Computed values

orthorhombic Al₆NiTi₃ (Amm2, orthorhombic) | MACE-MPA-0 (machine-learned potential) | formation energy per atom: -0.32 eV per atom
monoclinic NiV₂Si₂ (001) (C2/m, monoclinic), 15.2 Å thick film | r²SCAN | density of states N(E) averaged over approximately E_F ± 0.2 eV: 0.703 states/eV per atom
orthorhombic Ir₂Si (Pnma, orthorhombic), aluminum on the silicon site, 1/8 substitution | PET-MAD-S 1.6 (machine-learned potential) | substitutional energy: -0.47 eV
rhombohedral InCdSbTe (R3m, rhombohedral), arsenic on the antimony site, 1/7 substitution | r²SCAN | cell parameter a: 4.601 Å | unit-cell parameter c: 22.72 Å | avg. dopant–NN distance (4 neighbors): 2.662 Å | per-atom volume change ΔV/V_0: -1.538 %
hexagonal Zn₃Ni₂IrZr₃ (101̄0) (P6̄2m, hexagonal), 18.3 Å thick film | HSE (remark: doubtful: it includes the strain energy of another functional's geometry) | E_surf: 2.01 J m⁻²
ZnAg5Nb2S8 (C222), far pair | DFT-LDA (remark: doubtful: a missing or small moment may come from starting with too little spin, or none) | net magnetic moment of the simulation cell (spin only): 0.000 μB | largest local spin magnetic moment μ_spin: 0.000 μB
trigonal LaH₂I (P3̄m1, trigonal), freestanding sheet, 1-layer | r2SCAN+D3(BJ) | electron affinity: 3.74 eV
MoAl12 (Im-3), W substituting for Mo, 1 in 4 | r²SCAN | substitutional energy: 0.54 eV
tetragonal Bi₂GaBa₇O₂ (001) (I4/mmm, tetragonal), 14.4 Å thick film | r²SCAN | E_surf: 0.33 J m⁻²
orthorhombic Ge₂Te₂S (100) (Cmc2₁, orthorhombic), 5.8 Å thick film | GGA-PBEsol | vacuum work function: 4.89 eV
tetragonal ZrTbSb (I4/mmm, tetragonal) | vdW-DF2 | magnetization M: 2.06 Bohr magnetons per atom
trigonal Al₃Cu₂NiY₃ (P31m, trigonal), neutral aluminum vacancy defect, calculated in a cell of 27 atoms | r²SCAN | density of states N(E) averaged over approximately E_F ± 0.4 eV: 0.677 states/eV per atom